First-principles data

AgMnTiTe4 in Imma by DFT (PBEsol) → calculated band gap 0.00 eV
Co7Ge in Fm-3m by SevenNet-l3i5 (machine-learned potential) → volume 11.2 Å³/atom
TiSi<sub>3</sub>O<sub>8</sub> in P2/m, #10 by optB86b-vdW → calculated band gap 1.18 eV
Nb-Ir-Cu-Al compound NbIrCuAl in F-43m, #216 by PBEsol+DMFT → largest lasting moment of a d shell in the paramagnet 0.064 μB, largest instantaneous moment of a d shell 1.707 μB, mass enhancement of the quasiparticles 1.068
WRu<sub>3</sub>CoSi<sub>5</sub> (tungsten ruthenium cobalt silicide) in P4mm, #99, under biaxial strain of -2.4% in the (001) plane by DFT (PBEsol) → volume 11.9 Å³/atom
K2NiF4-type La<sub>2</sub>CoO<sub>4</sub> by DFT (PBEsol) → density of states within about 0.2 eV of the Fermi level 0.394 states/eV per atom, spin polarisation near the Fermi level -69.33 %, largest spin moment on one atom 1.412 μB; vs measured: La2CoO4 (phase not stated): ordered moment 2.9 μB (single crystal, for Co, same in both magnetic phases, not corrected for zero-point reduction, neutron diffraction)
WTe2 in P-6m2, -1.5% biaxial strain in the (0001) plane by r2SCAN+rVV10 (remark: doubtful: two programs disagree under rev-vdW-DF2) → hole mass (harmonic mean over directions) 0.623 m_e
C<sub>4</sub>H<sub>6</sub>S<sub>4</sub> in P2<sub>1</sub>/c, #14 by r2SCAN+D3(BJ) → energy of formation -0.05 eV/atom
La<sub>3</sub>Rh<sub>4</sub>Ge<sub>4</sub> (lanthanum rhodium germanide) in Immm, #71, under biaxial strain of +3% in the (001) plane by DFT (PBEsol) → density of states within about 0.4 eV of the Fermi level 0.656 states/eV per atom, energy relative to the unstrained cell 18.13 meV/atom, mean in-plane stress, positive in tension 4.623 GPa
cesium hexafluorobromate in R-3m, #166, keeping the CsClF<sub>6</sub> lattice by SCAN0 → calculated band gap 6.13 eV
PtAsS in P2<sub>1</sub>3, #198 by r2SCAN meta-GGA → volume 17.9 Å³/atom
carbon diselenide in Pa-3, #205 by HSE06 hybrid DFT → calculated band gap 3.19 eV